Simulation summary

Q: What does r2SCAN on r2SCAN+rVV10 geometries give for a C atom (bonded to H, 2 C and Hf; one of 5 alike) of intact adsorbed HfCp(NMe2)3 on bare Ir(111) (coverage 0.98 per nm²)?
A: The Bader effective charge of carbon in the ground state is -0.19 e and the peak-to-peak variation of the initial-state carbon 1s shift among like atoms is 0.11 eV.

Task: estimate the r2SCAN-D4//ωB97X-D3(BJ) result for the gas-phase dissociative ionization e⁻ + GaPhCl2 → GaPhCl⁺ + Cl + 2 e⁻ (remark: not checked against measurements).
Answer: thermochemical threshold E_th(0 K) 11.23 eV

Q: What does r2SCAN+rVV10 give for AlCl₃ on a fluorinated bixbyite In₂O₃(111) slab with 10.1 surface F per nm² (associative (non-dissociative) adsorption at 0.56 nm⁻²) (remark: not checked against measurements; one of several forms of this termination; counts from the monomer, though the vapour can be largely dimers; a bond of the surface opens)?
A: The electronic adsorption energy ΔE_ads, exothermic negative is -2.88 eV.

Task: estimate the rev-vdW-DF2//PBE0-D3(BJ) result for the gas-phase reaction Al(CH2CHCH2)Cl2 → Al(CH2CHCH)Cl + HCl (remark: the same calculation in ωB97M-V missed its lab check on main-group barriers; the saddle lies below the separated products).
Answer: enthalpy of activation at 298 K for a single step 205.2 kJ mol⁻¹